Computed values

## Pd6Au5Al (Immm), (001) surface, 18.7 Å film
DFT-HSE06 results
WF: 5.07 eV

## GdPt2Ge2 (P4/nmm), (100) surface, 6.4 Å film
DFT-r2SCAN results
WF: 4.28 eV

## tetragonal BiIn3Te4(100) (I4/mmm), 6.2 Å slab
HISS results
remark: doubtful
WF: 4.38 eV

## tetragonal SnAg4Se5(001) (I4/m), 8.2 Å slab
DFT-r2SCAN results
WF: 5.11 eV

## Ta2Ge (Pnma), (100) surface, 13.6 Å film
DFT-PBEsol results
WF: 3.68 eV

## Hf3MoRu2 (P4/mmm), (110) surface, 9.1 Å film
DFT-PBEsol results
WF: 4.42 eV

## tetragonal In8Au(100) (I4/mmm), 9.8 Å slab
DFT-HSE06 results
remark: doubtful
WF: 3.82 eV

## YAg2Al (Fm-3m), (110) surface, 11.9 Å film
DFT-r2SCAN results
WF: 3.61 eV

## monoclinic Ga2Ag7Au2(010) (C2/m), 8.0 Å slab
HISS results
WF: 4.33 eV

## tetragonal ordered Mg0.75Zn0.25Au(110) (P4/mmm), 9.2 Å slab
rev-vdW-DF2 results
WF: 4.53 eV

## orthorhombic Al3Pt(100) (Pnma), 13.7 Å slab
DFT-r2SCAN results
WF: 4.29 eV

## orthorhombic FeRuSi(100) (Cmcm), 5.7 Å slab
DFT-HSE06 results
remark: doubtful
WF: 4.95 eV

## rhombohedral ordered GeSe0.5Te0.5 (R3m), sheet, 2 layers thick
rev-vdW-DF2 results
remark: doubtful
WF: 3.73 eV

## tetragonal AlRh2Ti(100) (I4/mmm), 8.2 Å slab
HISS results
WF: 4.37 eV

## rhombohedral Pd4HfSc3(11-20) (R-3m), 11.6 Å slab
DFT-HSE06 results
WF: 3.56 eV

## Sc5Si2Te2, (001) film, approximately 11 Å thick, indexed in the ordered unit cell, with Ga on the outermost Sc sites
DFT (LDA) results
WF: 4.39 eV